AgCuCdGeSe4 [I-4], Ni substituting for Ag, 1 in 4 by SevenNet-0 (machine-learned potential) => substitution energy 0.39 eV
Ag-Cu-In compound Ag$_{4}$CuIn [P4/mmm], Au at the Ag position (AuAg) (13-fold site), 1 in 16 by SevenNet-l3i5 (machine-learned potential) => substitution energy -0.21 eV
Y3Cu7Zn2 [C2/m], Ta substituting for Y (16-fold site), 1 in 9 by r2SCAN meta-GGA => substitution energy 1.76 eV
RuRhCoAl3 [P3m1], Si substituting for Al (next to 6 Al, 3 Co, 2 Rh and 3 Ru), 1 in 18 by r2SCAN+rVV10 (remark: doubtful: it includes the strain energy of another functional's geometry) => substitution energy 0.01 eV
ordered Cd$_{0.25}$Zn$_{0.75}$S$_{0.5}$Se$_{0.5}$ [Cm], Au at the Cd position (AuCd), 1 in 4 by GAM (remark: doubtful: it includes the strain energy of another functional's geometry) => substitution energy 2.24 eV
Mo5RuPtAl [Pmm2], Pd substituting for Pt, 1 in 4 by SCAN+rVV10 (remark: doubtful: it includes the strain energy of another functional's geometry) => substitution energy 1.13 eV
thortveitite (Sc$_{2}$Si$_{2}$O$_{7}$), Nb at the Si position (NbSi), 1 in 8 by optB88-vdW (remark: doubtful: it includes the strain energy of another functional's geometry) => substitution energy 2.33 eV
strontium lanthanum nickel oxide SrLaNiO$_{4}$ [I4mm], Co at the Ni position (CoNi), 1 in 5 by HSE06 hybrid DFT (remark: doubtful: it includes the strain energy of another functional's geometry) => substitution energy -0.72 eV
Ta-V-Ni compound Ta$_{2}$V$_{3}$Ni [R$\bar{3}$m], Nb at the Ta position (Nb$_{\mathrm{Ta}}$), 1 in 8 by DFT (PBEsol) => substitution energy 0.16 eV
Ba-Sr-Pd-Al compound BaSrPdAl [R3m], Zn at the Al position (ZnAl), 1 in 7 by PET-OMat-S (machine-learned potential) => substitution energy -0.08 eV
Sn$_{3}$Ti$_{2}$S$_{6}$Se$_{4}$ [P$\bar{1}$], Cl at the S position (ClS) (next to 1 Ti), 1 in 12 by r2SCAN+D3(BJ) => substitution energy -1.15 eV
6H-RuBaO$_{3}$, La at the Ba position (LaBa) (site 1 of 2), 1 in 6 by HSE06 hybrid DFT (remark: doubtful) => substitution energy -2.31 eV
ordered Si$_{0.5}$Ge$_{0.1875}$Sn$_{0.3125}$ [P1], Pb at the Si position (PbSi) (site 5 of 8), 1 in 16 by r2SCAN meta-GGA => substitution energy 0.83 eV
Hf-Al compound Hf$_{5}$Al$_{11}$ [P4mm], Zn at the Al position (ZnAl) (site 2 of 7), 1 in 22 by SevenNet-l3i5 (machine-learned potential) => substitution energy 0.11 eV
CoNiCuAl2 [P3m1], Li substituting for Cu, 1 in 6 by DFT (PBEsol) => substitution energy 0.38 eV
cubic Laves phase Al$_{2}$U, Sr at the U position (SrU), 1 in 8 by MACE-MPA-0 (machine-learned potential) => substitution energy 0.42 eV